GGA-PBEsol gives the band of the antisymmetric Hf-Cl stretch of Cl bonded to Hf (one mode per cell) at the reacting site after the step Ge-O-H* + HfCl4 → Ge-O-HfCl3* + HCl (earlier: GeCl4 binds at O-H and loses Cl as HCl, then H2O replaces the grafted group's Cl with OH, releasing HCl (three times)) on α-cristobalite SiO2(101) surface with 4.9 single silanol groups per nm² (slab model with a cell area of 1.6 nm²) (remark: not checked against measurements; the product may have lower forms; less sure, as it couples to atoms that were held; rough, from few k-points) an infrared intensity (per cell, summed over both in-plane directions) of 80 km/mol.
r2SCAN+rVV10 gives the band of the C-H stretch of CH bonded to two C and Ru (4 modes per cell) at the reacting site after the step Si-H* + Ru(EtCp)(dmpd) → Si-Ru(EtCp)* + Hdmpd (dmpd = 2,4-dimethylpentadienyl) on H-terminated Si(100)-(2×1) (one H per dimer atom) (slab model with a cell area of 1.2 nm²) (remark: not checked against measurements; the product may have lower forms) an infrared intensity (per cell, field normal to the surface) of 1.5 km/mol.
GGA-PBEsol gives the band of the antisymmetric N-C stretch of CH3 bonded to N (mixed with the rock of CH3 bonded to N; the lower in wavenumber of 2 such; one mode per cell) at the reacting site after the step SiMe2(NMe2)2 → SiMe2(NMe2)* + NMe2* on adsorbate-free (-111) face of monoclinic-phase HfO2 (slab model with a cell area of 1.3 nm²) (remark: not checked against measurements; the product may have lower forms; rough, from few k-points) an infrared intensity (per cell, summed over both in-plane directions) of 22 km/mol.